ωB97X-D3(BJ) predicts that gaseous Ag(PF3) (name: (trifluorophosphine)silver) has an Ag partial atomic charge (Hirshfeld) of 0.01 e, a q_Hirshfeld(PF3) of -0.01 e, a Hirshfeld spin population on the Ag atom of 0.84 and a Hirshfeld spin population on the trifluorophosphine ligand of 0.16. HSE06 gives wurtzite GaN with Zn on 8.33% of the cation sites and Si on 8.33% of the cation sites (stress-free, one quasi-random Ga40Zn4Si4N48 cell) (remark: the same calculation in r2SCAN+rVV10 missed its lab check) an ε∞ perpendicular to c of 5.04 and an electronic contribution-only relative permittivity ε∞,33, 3 ∥ c of 5.20. HSE06 gives a Si dangling bond (backed by three O) with added F near the interface of SiO2 on Si(001) (model 4) (3.8 Å into the amorphous SiO2 from interface 1) (remark: one site in one model) a total spin magnetisation in charge state 0 of 0.00 μ_B, a minimum bond length at the F atom (F–Si bond), charge state 0 of 1.568 angstrom and an IAO atomic charge of F for the defect in charge state 0 of -0.53 e. HSE06 on r²SCAN geometries predicts that a Zn atom (neighbours O at 1.84, 1.89 and 1.95 Å; nearest metal Ga at 2.91 Å; 2.4 Å from the defect) at an O vacancy (charge +2; the missing O was bonded to 1 Ga and 2 Zn; nearest metals Zn at 2.4 Å, Zn at 2.6 Å, Ga at 2.8 Å, Ga at 3.4 Å and Ga at 3.4 Å) in amorphous In-Ga-Zn-O (In:Ga:Zn = 1:3:2) (remark: such values missed their lab check; a learned potential made the glass) has a ⁶⁷Zn quadrupole coupling C_Q (eQV_zz/h) of 53.9 MHz and an EFG asymmetry parameter η of 0.46. optB88-vdW//r²SCAN+rVV10 gives the reaction Mo(MeCp)(CO)2(NO) → Mo(MeCp)(CO)(NO)* + CO* (Mo(MeCp)(CO)2(NO) = dicarbonyl(methylcyclopentadienyl)(nitrosyl)molybdenum) at a full inhibitor layer of acetic acid (bound by AcOH → C2H3O2* + ½ H2; 7.4 per nm²), less one molecule per cell, on bare W(110) (1.48 nm² cell) (remark: not checked against measurements; other bonds change too; the inhibitors move aside, over an unknown barrier) a reaction energy from the separated reactants to the adsorbed products of -0.08 eV. r²SCAN+rVV10 predicts that the removal of one surface atom as NiF2(g) on fluorine-modified NiSi(010) (initially bare, 7.1 adsorbed F/nm², Pnma indexing with b as the smallest lattice constant) (1.13 nm² cell) (remark: not checked against measurements; a rebuilt layer, which a real surface needn't reach; an upper bound; the starting surface has a lower form) has a removal energy at the easiest site found, with any ligands taken from the surface of 6.51 eV. r²SCAN on HSE06 geometries gives Mg on Hf's site next to interstitial H in monoclinic HfO2 in P21/c (charge 0, spin 1/2, about C1 symmetry, nucleus: Hf with 7 O at 2.06 to 2.17 Å, 2.06 Å from the atom with the most spin) (remark: this charge is never the stable one; the isotropic part lacks core polarization) an isotropic hyperfine coupling constant of ¹⁷⁷Hf of -22.3 MHz and a ¹⁷⁷Hf anisotropic hyperfine parameter b (A∥ = a + 2b) of 0.70 MHz. ωB97X-D3(BJ) gives gaseous NMe2Pr⁺ (doublet, cation of: N,N-dimethylpropylamine) a r_min(C–H bond) of 1.097 angstrom, a r_max(C–H) of 1.106 angstrom, a smallest carbon-carbon bond distance of 1.526 angstrom, a greatest internuclear distance between two C atoms bonded to each other of 1.544 angstrom, a r_min(C–N bond) of 1.444 angstrom and a r_max(C–N) of 1.450 angstrom. r²SCAN+rVV10 predicts that ferroelectric orthorhombic (Pca2_1) ZrO₂ with 1.56% uncompensated oxygen vacancies (per O site) ((111) film at -2% biaxial strain, Zr32O63 cell) (remark: not checked against measurements) has a mean static relative permittivity at constant strain of 23.9, an out-of-plane static dielectric constant at fixed strain of 25.1, a mean optical dielectric constant of 5.28, a clamped static relative permittivity along a (long axis) of 20.5, an ε22^S (static) of 24.9 and an ε33^S (static, polar axis c) of 26.2. rev-vdW-DF2 on r²SCAN+rVV10 geometries predicts that single Cu atom on freestanding pristine hexagonal bilayer SiO₂ (remark: not checked against measurements; a trap on the path costs more to leave) has a penetration barrier through the sheet from the landing site of 0.23 eV. r2SCAN predicts that an O vacancy with 2 Al in place of Hf and Zr beside it near the interface of orthorhombic Hf0.5Zr0.5O2(100) on amorphous SiO2 (0.3 Å into the orthorhombic Hf0.5Zr0.5O2 from interface 1) (remark: one site in one model; one charge is only metastable; the same calculation in HSE06 missed its lab check) has an E(0/-1) − Ev, orthorhombic Hf₀.₅Zr₀.₅O₂ of 4.79 eV. HSE06 gives an Au–C defect pair (Au_Si–Cᵢ) in elemental silicon (charge -2, spin 1/2, about Cs symmetry, nucleus: Si with 4 Si at 2.33 to 2.37 Å, 3.29 Å from the atom with the most spin, mean of 2 alike) (remark: the isotropic part lacks core polarization) an A_iso(²⁹Si) of -70.3 MHz and an anisotropic part b of the silicon-29 hyperfine interaction (where A∥ = a + 2b) of -6.06 MHz. r2SCAN predicts that a Zn atom (bonded to 4 O; 3.99 Å from the defect) at interstitial H (charge -1; as a hydroxyl; nearest metals In at 2.6 Å, In at 2.8 Å, Zn at 2.8 Å, In at 2.9 Å and Zn at 3.0 Å) in amorphous In-Ga-Zn-O (In:Ga:Zn = 4:2:3) (remark: not checked against measurements; a learned potential made the glass; it may ionize in a larger cell; metals trap two of the electrons, and in HSE06 such forms are almost never as stable as charge +1; without the cell's charged background, about 0.2 eV higher per unit of positive charge; with the core hole its sign may differ) has an initial-state Zn 1s core-level binding energy shift relative to the Zn average in the defect-free film of 0.01 eV and an initial-state Zn 1s core-level shift (CLS) from the same atom's binding energy in the pristine structure of 0.08 eV. r²SCAN+rVV10 predicts that the reaction Si-CH3 + HCl → Si-Cl + CH4 of one molecule with one Si-CH3 bond in Si₂₇C₁₈O₄₅H₅₄ model of organosilicate glass (SiCOH) with a methyl-to-silicon ratio of 2:3 (at one 1.84 Å bond picked for a low transition state, with the attacked Si bonded to 3 O and 1 C, and the leaving C to 3 H and 1 Si at angles of 109°, 112° and 112° to the bond, at the transition state) (remark: the glass is a bond-switching model) has an imaginary normal-mode frequency with the remainder of the glass matrix immobilized of 195 cm-1, a distance between the attacked Si and the leaving C of 2.30 angstrom, a distance of the molecule's chlorine atom from the attacked silicon atom of 2.84 angstrom, a distance d(Cl–H) between the molecule's Cl and the H being transferred of 2.00 angstrom and a C(leaving)–H(transferred) distance of 1.18 angstrom. RPBE//rev-vdW-DF2 predicts that the reaction SiF3I* → SiF3* + I* on Si-terminated IrSi(011) (axes b < a < c) (remark: not checked against measurements) has a reaction energy relative to isolated adsorbed species, without coadsorbate interactions of -1.47 eV. r²SCAN+rVV10 gives Hf₀.₅Zr₀.₅O₂:Ba (6.25 cat%) in the monoclinic P21/c phase with compensating V_O on 3.12% of sites (stress-free, one quasi-random Hf15Zr15Ba2O62 cell) a mass density ρ of 7.866 g/cc and an effective polar phonon frequency of 333 cm-1. PBE0-D3(BJ)//ωB97X-D3(BJ) gives the gas-phase dissociative ionization e⁻ + WOBr3 → WOBr2⁺ + Br + 2 e⁻ (remark: not checked against measurements) a thermodynamic energy threshold E_thr at 0 K of 11.70 eV. LAK on r²SCAN geometries gives a Zn atom (bonded to 5 O at 1.92 to 2.49 Å) in amorphous gallium zinc oxide with an atomic Ga:Zn ratio of 2:1 (defect-free, quenched sample 2) (remark: such values missed their lab check; a learned potential made the glass) a ⁶⁷Zn quadrupole coupling C_Q (eQV_zz/h) of 20.8 MHz. B3LYP-D4/C-PCM gives the first intermediate in the aqueous cleavage of the Si-N bond of SiH3-NHSiH3 (a cluster model of hydrogen-rich nitride or polysilazane) by F⁻ (3 further explicit waters, etchant at 1 mol/L, associative path; at this point: adduct) a Si–N distance to the leaving group of 1.765 angstrom, a Si–F bond distance (new bond) of 2.026 angstrom and a ∠(new bond, bond to LG) of 83 deg. r2SCAN gives a Zn atom (bonded to 4 O at 1.88 to 2.10 Å) in amorphous In-Ga-Zn-O (In:Ga:Zn = 3:1:2) (defect-free, quenched sample 6) (remark: such values missed their lab check; a learned potential made the glass) a ⁶⁷Zn quadrupole coupling C_Q (eQV_zz/h) of -21.0 MHz and an EFG asymmetry parameter η of 0.62. CCSD(T)//ωB97X-D3(BJ) gives the gas-phase DI channel e⁻ + IrF₂Cl → 2e⁻ + IrF₂⁺ + Cl (remark: not checked against measurements) a thermodynamic energy threshold E_thr at 0 K of 13.02 eV. r2SCAN predicts that a free-standing 0.64 nm thick (0001) film of elemental ruthenium in No. 194 (3 atomic layers, with 7.9 H atoms/nm² adsorbed in an ordered layer on the top face) has an electronic density of states D(EF) per atom of the conducting material of 0.925 states/(eV atom). r2SCAN gives an O vacancy near an interface of the HfO₂/SiO₂/Si(001) stack (2.7 Å into the amorphous HfO2 from interface 2, the first interface of SiO2 with HfO2, at a site bonded to 3 Hf) (remark: one site in one model; a lower structure may be missing; the same calculation in HSE06 missed its lab check) a spacing of the (q/q−1) and (q+1/q) charge transition levels, U_eff = ε(q/q−1) − ε(q+1/q), at q = +1 of 0.19 eV. r2SCAN predicts that a free-standing 1.5 nm diameter [110] nanowire of AlPt in No. 198 (84 atoms per repeat, as Al42Pt42, 300 K, current along the wire) (remark: not checked against measurements; magnetic here, unlike the bulk, perhaps spuriously; functionals differ widely on its moments; the k-mesh may miscount a channel) has a ballistic electrical conductance for a chemical potential shift of -0.2 eV of 3.78 G₀, a ballistic electrical conductance for a chemical potential shift of -0.1 eV of 3.88 G₀, a ballistic electrical conductance for a chemical potential shift of +0.1 eV of 4.18 G₀ and a ballistic electrical conductance for a chemical potential shift of +0.2 eV of 3.36 G₀. PBE0-D3(BJ)/SMD//B3LYP-D4 with no outer waters predicts that aqueous complex formation ([Co(H₂O)₆]^2+ + S₂O₃^2- = [Co(S₂O₃)(H₂O)₅] + H₂O) (ligand, in any protonation state: thiosulfate) (remark: the same calculation in ωB97M-V/SMD missed its lab check; the method's mean absolute error on like measurements is 8.8 log units) has a log10 K_assoc at T = 25 °C of 12.8. scalar-relativistic LDA gives the Zn–Sr pair (neutral atoms, isolated) (lowest electronic state found, head-on collision, by centre-of-mass energy) (remark: not checked against measurements) a r_min(E = 1 eV) of 2.494 angstrom, a r_min(E = 3 eV) of 2.108 angstrom, a r_min(E = 10 eV) of 1.678 angstrom, a r_min(E = 30 eV) of 1.354 angstrom, a r_min(E = 100 eV) of 1.053 angstrom and a r_min(E = 300 eV) of 0.815 angstrom. transition-state theory on r²SCAN+rVV10 gives RuO4 adsorbed on a full inhibitor layer of (dimethylamino)dimethyl(octyl)silane (bound by SiMe2(nOct)(NMe2) + H* → SiC10H23* + C2H7N; 0.7 per nm²) on methylated amorphous SiO₂ with 2.8 Si-CH₃/nm² and 1.4 OH/nm² (model of SiOCH) (1.45 nm² cell) (remark: not checked against measurements; one patch of a glass that a learned potential made; the slab may have a lower form; with estimated vibrations) an Arrhenius activation energy for molecular desorption (250 °C) of 0.33 eV, a log10(A_des / s⁻¹) for molecular desorption at 250 °C of 15.4, a decadic logarithm of the molecular desorption rate constant in s⁻¹ at 150 °C of 11.5, a decadic logarithm of the molecular desorption rate constant in s⁻¹ at 250 °C of 12.3 and a decadic logarithm of the molecular desorption rate constant in s⁻¹ at 350 °C of 12.7. HSE06 on r²SCAN geometries predicts that an O vacancy (charge +1; the missing O was bonded to 2 In and 1 Ga; nearest metals In at 1.9 Å, In at 2.2 Å, Ga at 2.9 Å, Ga at 3.2 Å and Zn at 3.2 Å) in reduced-density amorphous InGaZnO₄ (ρ = 5.53 g cm⁻³) (remark: not checked against measurements; a learned potential made the glass; this form is never the stable one in HSE06) has an overall ESR hyperfine broadening from In, Ga and H nuclei (standard deviation σ) of 321.1 mT, an rms EPR linewidth ΔB_rms (whole pattern, In, Ga and H hyperfine structure, top-contributing nucleus left out) of 173.9 mT and a spin delocalization (participation ratio, fraction of the ~170-atom cell) of 0.045. detailed balance with unit sticking on r²SCAN+rVV10//rev-vdW-DF2 predicts that the AlH₃/Co(0001) adsorption system (remark: the same calculation in rev-vdW-DF2 missed its lab check on binding energies; some starts fell apart, so it may be short-lived) has a log10 k_des (s⁻¹) at 200 °C of -10.5, a log10 k_des (s⁻¹) at 300 °C of -5.8 and a log10 k_des (s⁻¹) at 400 °C of -2.6. ωB97M-V//ωB97X-D3(BJ) predicts that the gas-phase DEA reaction VO₂(OH) + e⁻ → VO(OH)⁻ + O (remark: not checked against measurements; unsure, as CCSD(T) disagrees) has a thermodynamic energy threshold E_thr at 0 K of 4.04 eV. harmonic transition-state theory on optB88-vdW//rev-vdW-DF2 gives AlH(CH₃)Br* → AlHBr* + CH₃* on Al-terminated Al₃Ta(110) (remark: the same calculation in rev-vdW-DF2 missed its lab check on barriers) a log10 k_fwd (s⁻¹) at 200 °C of 6.3, a log10 k_fwd (s⁻¹) at 300 °C of 7.7, a log10 k_fwd (s⁻¹) at 400 °C of 8.7, a common logarithm of the rate constant of the back reaction in s⁻¹ per site, at 300 °C and unit coverages of 13.1 and a log10 of the reactive sticking coefficient at 300 °C of 0.0. DD-PBE0 on HSE06 geometries gives a substitutional Cl impurity at the N site (Cl_N) in aluminium nitride (charge +1, spin 1/2, about Cs symmetry, nucleus: Al with 4 N at 1.85 to 1.92 Å, 4.84 Å from the atom with the most spin) a quadrupole coupling constant CQ(²⁷Al) of 3.33 MHz and a local spin population from Voronoi analysis of 0.010 electrons.